DFT results

- DyBrF₂ (space group No. 166): HSE06+D3 (remark: 4f moments left out) magnetic moment 0.00 Bohr magnetons per atom
- HgY₄Te₃ (space group No. 65): r2SCAN+rVV10 magnetic moment 0.00 Bohr magnetons per atom
- ordered W₀.₅Mo₀.₅O₂ (space group No. 65): r2SCAN+U magnetic moment 0.67 Bohr magnetons per atom
- Y2Te5 (space group Cmcm): HSE06 magnetic moment 0.00 Bohr magnetons per atom
- ordered TiGa₁.₅Al₀.₅ (space group No. 65): r2SCAN magnetic moment 0.00 Bohr magnetons per atom
- GaCaGe (space group No. 194): r2SCAN magnetic moment 0.00 Bohr magnetons per atom
- AuCa₃Ge₃ (space group No. 12): r2SCAN magnetic moment 0.00 Bohr magnetons per atom
- CrCsN₂ (space group No. 227): r2SCAN magnetic moment 0.25 Bohr magnetons per atom
- Y5AuTe4 (space group I4/m): r2SCAN+rVV10 magnetic moment 0.00 Bohr magnetons per atom
- Ruddlesden–Popper TiLaLiO₄: HSE06 magnetic moment 0.00 Bohr magnetons per atom
- CdCuPd₂ (space group No. 123): r2SCAN magnetic moment 0.00 Bohr magnetons per atom
- MnCeK₂O₄ (space group No. 13): r2SCAN+U (remark: the magnetic order is undecided) magnetic moment 0.00 Bohr magnetons per atom